According to DFT (PBEsol), the band of the Si-C stretch of CH3 bonded to Si (mixed with the wag of SiH2 bonded to C and Si; one mode per cell) at the reacting site after the step SiH3CH3(g) → SiH2CH3* + H* (at the two atoms of one dimer (bare Si and bare Si)) on clean (2 × 1) Si(001) surface (cell area 2.4 nm²) (remark: the product may have lower forms) has a harmonic wavenumber of 697 cm-1.

At the DFT (PBEsol) level, the band of the Si-O stretch of O bonded to Hf and Si (mixed with the Hf-O stretch of O bonded to Hf and Si; one mode per cell) at the reacting site after the step O-HfCl3* + H2O → O-HfCl2(OH)* + HCl (earlier: HfCl4 binds at O-H and loses Cl as HCl) on α-cristobalite SiO2(101) slab bearing 4.9 single silanols (≡Si-OH) per square nanometer of surface (cell area 1.6 nm²) (remark: such values missed their lab check in r2SCAN+rVV10; the product may have lower forms) shows a harmonic wavenumber of 977 cm-1.